HSE06+D3 gives CdI2-type CaI₂ an a of 4.517 angstrom, a c lattice constant of 7.164 angstrom, a density of 3.854 g/cm^3, an average nearest-neighbor distance ⟨dNN⟩ of 3.144 angstrom and an average distance between I and its 3 nearest neighbours of 3.144 angstrom. Measurements on CaI2 (P-3m1) find a = 4.502 Å (CdI2 type) and a density of 3.96 g/cm³ (288 to 298 K).